Calculated properties

V4Rh (C2/m) by PBEsol → lowest optical-branch frequency at the BZ center (negative for an imaginary mode) 146.7 cm^-1
GaAlBP3 (P3m1), neutral B-on-P antisite (site 2 of 6), 48-atom cell by LDA → calculated energy separation between the highest filled and lowest empty states 0.000 eV